Within PBE+D3(BJ), ZnSn₂CuO₄ (P4mm) is found to have an E_form of -0.98 eV per atom.
Hf₃LaPbLiO₉ (P3m1) was studied in PW91 (remark: doubtful: it includes the strain energy of another functional's geometry), where its E_form equals -2.99 eV per atom.
PbSnPBi (R3m) was studied in PBE, where its E_form equals 0.22 eV per atom.
Within PBE, MoCu5 (R-3c) is found to have an E_form of 0.28 eV per atom.